Calculated properties

| Compound | Space group | Case | Theory | Binding energy (positive if they attract) (Fermi level at the host's own trapped hole's level) [eV] | Binding energy (positive if they attract) (Fermi level at mid-gap) [eV] | Binding energy (positive if they attract) (between neutral defects) [eV] |
|---|---|---|---|---|---|---|
| monoclinic hafnium oxide | P2<sub>1</sub>/c | nearest-neighbor Si<sub>Hf</sub>–H<sub>i</sub> pair | HSE06 | 0.10 | 0.70 | 1.58 |